{"formula": "LiNi3FeO5", "sg": "Cm", "xc": "r²SCAN+U", "density [g/cm^3]": 5.87}
{"formula": "Cs2BaEuI6", "sg": "P21/c", "xc": "DFT (PBE)", "density [g/cm^3]": 4.07, "decomposition energy ΔEd (compound minus competing phases) [meV per atom]": 2, "E_coh [eV per atom]": 2.99}
{"formula": "CuNiO2", "sg": "P63/mmc", "xc": "DFT (r2SCAN)", "density [g/cm^3]": 6.21, "decomposition energy ΔEd (compound minus competing phases) [meV per atom]": 25, "E_coh [eV per atom]": 4.50, "electronic DOS g(EF) [per eV per atom]": 0.43}
{"formula": "Pd3S4Cl2", "sg": "C2/m", "xc": "rev-vdW-DF2", "density [g/cm^3]": 4.72}
{"formula": "AgZnF3", "sg": "P4/mmm", "xc": "r²SCAN+U", "density [g/cm^3]": 6.23}
{"formula": "Fe6ZnGa", "sg": "P-6m2", "xc": "DFT (r2SCAN)", "density [g/cm^3]": 8.03, "decomposition energy ΔEd (compound minus competing phases) [meV per atom]": 50, "E_coh [eV per atom]": 4.06, "electronic DOS g(EF) [per eV per atom]": 0.67}
{"formula": "ScRe3B4", "sg": "P63/m", "case": "NM calculation", "xc": "DFT (r2SCAN)", "density [g/cm^3]": 12.60, "E_coh [eV per atom]": 6.89, "electronic DOS g(EF) [per eV per atom]": 0.232}
{"formula": "La3C14", "sg": "C2/m", "xc": "DFT (r2SCAN)", "density [g/cm^3]": 4.73, "E_coh [eV per atom]": 7.16}
{"formula": "Li9Pd2", "sg": "C2/m", "xc": "DFT (r2SCAN)", "density [g/cm^3]": 2.63, "decomposition energy ΔEd (compound minus competing phases) [meV per atom]": 13, "E_coh [eV per atom]": 2.22, "electronic DOS g(EF) [per eV per atom]": 0.30}
{"formula": "MnFe2B3", "sg": "P21/c", "xc": "DFT (r2SCAN)", "density [g/cm^3]": 6.71, "decomposition energy ΔEd (compound minus competing phases) [meV per atom]": 19, "E_coh [eV per atom]": 5.52, "electronic DOS g(EF) [per eV per atom]": 0.46}
{"formula": "Cs2Be2O3", "sg": "Fmm2", "xc": "r²SCAN+rVV10", "density [g/cm^3]": 3.94, "E_coh [eV per atom]": 4.83}
{"formula": "CsTl3Cl4", "sg": "P4/mmm", "xc": "r²SCAN+rVV10", "density [g/cm^3]": 6.38, "decomposition energy ΔEd (compound minus competing phases) [meV per atom]": 11, "E_coh [eV per atom]": 3.12}
{"formula": "B2 TiNi", "xc": "DFT (PBE)", "density [g/cm^3]": 6.48, "decomposition energy ΔEd (compound minus competing phases) [meV per atom]": 48, "E_coh [eV per atom]": 5.38, "electronic DOS g(EF) [per eV per atom]": 1.40, "observed": "density 6.45 g/cm³ (high-temperature phase, Nitinol, near-equiatomic)"}
{"formula": "BaNiF6", "sg": "R-3", "xc": "r²SCAN+rVV10", "density [g/cm^3]": 5.01, "decomposition energy ΔEd (compound minus competing phases) [meV per atom]": -146, "E_coh [eV per atom]": 4.38}
{"formula": "CeYb4O5", "sg": "I4/m", "xc": "DFT (r2SCAN)", "density [g/cm^3]": 10.77, "decomposition energy ΔEd (compound minus competing phases) [meV per atom]": 25, "E_coh [eV per atom]": 5.75, "electronic DOS g(EF) [per eV per atom]": 0.25}
{"formula": "Ti4Ga", "sg": "I4/m", "xc": "DFT (r2SCAN)", "density [g/cm^3]": 5.23, "decomposition energy ΔEd (compound minus competing phases) [meV per atom]": 35, "E_coh [eV per atom]": 4.56, "electronic DOS g(EF) [per eV per atom]": 0.87}
{"formula": "KSnP", "sg": "P63mc", "xc": "r²SCAN+rVV10", "density [g/cm^3]": 3.60, "decomposition energy ΔEd (compound minus competing phases) [meV per atom]": -43, "E_coh [eV per atom]": 3.11}
{"formula": "PaAu2Ge2", "sg": "C2/m", "xc": "DFT (r2SCAN)", "density [g/cm^3]": 12.66, "decomposition energy ΔEd (compound minus competing phases) [meV per atom]": 74, "E_coh [eV per atom]": 4.48, "electronic DOS g(EF) [per eV per atom]": 0.34}
{"formula": "Rh2NbIn", "sg": "Fm-3m", "xc": "DFT (PBE)", "density [g/cm^3]": 10.36, "decomposition energy ΔEd (compound minus competing phases) [meV per atom]": 68, "E_coh [eV per atom]": 5.54, "electronic DOS g(EF) [per eV per atom]": 1.50}
{"formula": "CrMoCl4F2", "sg": "P4/m", "xc": "PBE+U", "density [g/cm^3]": 3.09}
{"formula": "TlAg6Se3", "sg": "P63/m", "xc": "DFT (PBE)", "density [g/cm^3]": 8.01, "decomposition energy ΔEd (compound minus competing phases) [meV per atom]": 10, "E_coh [eV per atom]": 2.62, "electronic DOS g(EF) [per eV per atom]": 0.21}
{"formula": "LaAg3F12", "sg": "R-3", "xc": "DFT (r2SCAN)", "density [g/cm^3]": 5.00, "decomposition energy ΔEd (compound minus competing phases) [meV per atom]": 82}
{"formula": "CsMo3Se3", "sg": "P63/m", "xc": "DFT (r2SCAN)", "density [g/cm^3]": 5.91, "E_coh [eV per atom]": 4.47, "observed": "density 6.15 g/cm³ (X-ray density)"}
{"formula": "U2B3C2", "sg": "Cmmm", "xc": "DFT (r2SCAN)", "density [g/cm^3]": 10.57, "decomposition energy ΔEd (compound minus competing phases) [meV per atom]": 97, "E_coh [eV per atom]": 6.80, "electronic DOS g(EF) [per eV per atom]": 0.47}